Simulation summary

Formula & Symmetry & System & Method & Remark & Result & lab value \\
\hline
Cr1 Mn3 Ni2 & Amm2, No. 38 & at 12 GPa & r2SCAN & - & electronic density of states near the Fermi level (within about 0.2 eV) 1.188 states/eV per atom & - \\
Co1 Cu1 Ti1 & I4mm, No. 107 & +2.4% biaxial strain in the (001) plane & r²SCAN-L & - & electronic density of states near the Fermi level (within about 0.2 eV) 0.746 states/eV per atom; avg. Fermi velocity vF 2.161 10⁵ m/s; spin polarization near EF -41.64 %; maximum local spin moment 0.836 Bohr magnetons & - \\
C2 Ca1 Co1 Cr1 & I-4m2, No. 119 & - & PBEsol & - & electronic density of states near the Fermi level (within about 0.2 eV) 0.723 states/eV per atom; spin polarization near EF -25.13 %; Voigt–Reuss–Hill shear modulus 63.93 GPa; E_Hill 162.0 GPa; single-crystal elastic constant C11 295.9 GPa; single-crystal elastic constant C12 70.18 GPa & - \\
Au1 Cu2 Sn4 & C2/m, No. 12 & - & HSE06 & - & electronic density of states near the Fermi level (within about 0.2 eV) 0.331 states/eV per atom & - \\
Mo1 Pt2 Se6 & C2/m, No. 12 & - & LDA & - & electronic density of states near the Fermi level (within about 0.2 eV) 0.556 states/eV per atom; spin polarization near EF 11.17 %; maximum local spin moment 0.986 Bohr magnetons & - \\
As1 Bi4 La5 & Immm, No. 71 & - & MS-B86bl & - & electronic density of states near the Fermi level (within about 0.2 eV) 0.138 states/eV per atom & - \\
Ag4 Ba2 P1 Sn3 & P-4m2, No. 115 & +4.5% shear strain between [110] and [001] & PBEsol & - & electronic density of states near the Fermi level (within about 0.2 eV) 0.448 states/eV per atom; ΔE vs. the undeformed cell 3.102 meV atom⁻¹; shear stress 0.979 GPa & - \\
Ag1 Ni2 Sc3 & P4/mmm, No. 123 & on the lattice of Sc3Pd2Ag & r2SCAN & - & electronic density of states near the Fermi level (within about 0.2 eV) 0.737 states/eV per atom; Voigt–Reuss–Hill shear modulus 32.20 GPa; E_Hill 83.75 GPa; single-crystal elastic constant C11 119.0 GPa; single-crystal elastic constant C12 47.36 GPa; single-crystal elastic constant C13 46.61 GPa & - \\
Ge1 La1 Ru2 Si1 & I4mm, No. 107 & +0.75% biaxial strain in the (001) plane & PBEsol & - & electronic density of states near the Fermi level (within about 0.2 eV) 0.452 states/eV per atom; ΔE vs. the undeformed cell 1.640 meV atom⁻¹; mean in-plane stress σ∥ (positive = tensile) 2.109 GPa & - \\
ordered Hf3Al0.5Ga0.5N & Amm2, No. 38 & - & MS1 & - & electronic density of states near the Fermi level (within about 0.2 eV) 0.464 states/eV per atom & - \\
Al1 Cu3 Nb1 & Cmcm, No. 63 & +1.5% uniaxial strain along [001] & LDA & - & electronic density of states near the Fermi level (within about 0.2 eV) 0.459 states/eV per atom & - \\
Ge1 La3 N2 & I4/mmm, No. 139 & - & mBEEF & - & electronic density of states near the Fermi level (within about 0.2 eV) 0.600 states/eV per atom & - \\
Ge2 Hf3 & P4/mbm, No. 127 & -1.2% biaxial strain in the (001) plane & r2SCAN & - & electronic density of states near the Fermi level (within about 0.2 eV) 0.582 states/eV per atom; ΔE vs. the undeformed cell 4.873 meV atom⁻¹; mean in-plane stress σ∥ (positive = tensile) -3.565 GPa & - \\
mercurous fluoride & P6_3mc, No. 186 & - & LDA & - & electronic density of states near the Fermi level (within about 0.2 eV) 0.291 states/eV per atom; avg. Fermi velocity vF 6.728 10⁵ m/s & - \\
Cu2 Ni2 Rh1 Ti1 & Imm2, No. 44 & - & LDA & - & electronic density of states near the Fermi level (within about 0.2 eV) 0.821 states/eV per atom & - \\
Al1 Ca1 In2 Mg1 & I-4m2, No. 119 & - & PBEsol & - & electronic density of states near the Fermi level (within about 0.2 eV) 0.246 states/eV per atom & - \\
B20 PtAl & - & +1.5% uniaxial strain along [110] & PBEsol & - & electronic density of states near the Fermi level (within about 0.2 eV) 0.204 states/eV per atom; ΔE vs. the undeformed cell 2.085 meV atom⁻¹; uniaxial stress (+ tensile, − compressive) 3.022 GPa & - \\
anti-NiAs-type niobium nitride & - & +3% uniaxial strain along [11-20], other dimensions held & HSE06 & - & electronic density of states near the Fermi level (within about 0.2 eV) 0.145 states/eV per atom & - \\
iron platinum & Amm2, No. 38 & - & PBEsol & - & electronic density of states near the Fermi level (within about 0.2 eV) 0.916 states/eV per atom; spin polarization near EF -55.87 %; maximum local spin moment 2.859 Bohr magnetons & FePt (CuAuI type, P4/mmm): ordered moment = 2.8 μB (for Fe, 300 K, ordered, moment parallel to c, neutron diffraction) \\
N1 Ni8 & Fm-3m, No. 225 & - & LDA & - & electronic density of states near the Fermi level (within about 0.2 eV) 1.419 states/eV per atom; spin polarization near EF -36.80 %; maximum local spin moment 0.567 Bohr magnetons & - \\
Cu3Ag & Pm-3m & on the lattice of Pt3Ag & HSE06 & - & electronic density of states near the Fermi level (within about 0.2 eV) 0.290 states/eV per atom; avg. Fermi velocity vF 11.56 10⁵ m/s & - \\
Co1 Ni5 & P4/mmm, No. 123 & +1.5% biaxial strain in the (001) plane & HSE06 & - & electronic density of states near the Fermi level (within about 0.2 eV) 0.408 states/eV per atom; spin polarization near EF -54.21 %; maximum local spin moment 2.153 Bohr magnetons & - \\
ZrTiSiGe & Pmmm & - & revTPSS & - & electronic density of states near the Fermi level (within about 0.2 eV) 0.498 states/eV per atom; avg. Fermi velocity vF 4.316 10⁵ m/s & - \\
Mo1 Ni2 Te6 & C2/m, No. 12 & - & rVV10 & not the ground state; doubtful: the cells may differ in a second way, such as a distortion that only some of them made, so their differences needn't come from the stated change & electronic density of states near the Fermi level (within about 0.2 eV) 0.673 states/eV per atom; maximum local spin moment 0.768 Bohr magnetons & - \\